Compound, Symmetry, Case, Functional, Remark, Formation enthalpy [eV]
Sc5As4Se, Immm, "neutral Sc vacancy (site 1 of 3), 30-atom cell, from the pure elements", HSE06, doubtful: it includes the strain energy of another functional's geometry, 3.56
Sc3PdAg2, P4/mmm, "neutral Pd-on-Sc antisite (14-fold site), 24-atom cell, from the pure elements", optB88-vdW, doubtful: it includes the strain energy of another functional's geometry, 0.11
NbMo3S4Se4, P-6m2, "neutral S-on-Se antisite (next to 3 Mo), 36-atom cell, from the pure elements", PET-MAD-S 1.6 (machine-learned potential), doubtful: it includes the strain energy of another functional's geometry, -0.43
O6Sn2Zr, #162, "neutral Sn(i), 27-atom supercell, elemental reference states", PBEsol, -, 4.96